Calculated properties

When Si substituting for Mo in free-standing monolayer MoSi₂N₄ is calculated with dielectric-dependent range-separated hybrid r2SCAN (remark: such values missed their lab check), the ε(-/2-) − Ev is 2.18 eV, the Ec − ε(-/2-) is 0.67 eV and the defect level ε(-1/-2) with respect to the vacuum level is -3.84 eV.